Computed values

gas-phase dissociation SnMe2(NH2)2 → SnMe(NH2)2 + CH3
functional: B2GP-PLYP-D3(BJ)//ωB97X-D3(BJ)
remark: not checked against measurements
bond strength (BDE, 0 K): 2.77 eV

Cl atom loss from gaseous GeCl₃(OSiH₃) to form GeCl₂(OSiH₃)
functional: r²SCAN-D4//ωB97X-D3(BJ)
remark: not checked against measurements
bond strength (BDE, 0 K): 3.79 eV

gas-phase dissociation Zn(SiMe3)2 → Zn(SiMe3) + SiMe3
functional: ωB97M-V//ωB97X-D3(BJ)
remark: not checked against measurements
bond strength (BDE, 0 K): 2.77 eV

HfF₄ + PH₃ dissociation channel of the isolated HfF₄(PH₃) molecule
functional: B2GP-PLYP-D3(BJ)//ωB97X-D3(BJ)
remark: not checked against measurements
bond strength (BDE, 0 K): 0.50 eV

IrO(OH) + OH dissociation channel of the isolated IrO(OH)₂ molecule
functional: r²SCAN-D4//ωB97X-D3(BJ)
remark: not checked against measurements
bond strength (BDE, 0 K): 3.23 eV

the gas-phase dissociation Ge(O)H2 → Ge(O)H + H
functional: B2GP-PLYP-D3(BJ)//ωB97X-D3(BJ)
remark: not checked against measurements
bond strength (BDE, 0 K): 2.99 eV

the gas-phase dissociation LaCl3(C2H4) → LaCl3 + C2H4
functional: B2GP-PLYP-D3(BJ)//ωB97X-D3(BJ)
remark: not checked against measurements
bond strength (BDE, 0 K): 0.75 eV

F atom loss from gaseous CF₃CHF to form C₂HF₃, parent molecule: 1,2,2,2-tetrafluoroethyl radical
functional: B2GP-PLYP-D3(BJ)//ωB97X-D3(BJ)
remark: not checked against measurements
bond strength (BDE, 0 K): 2.86 eV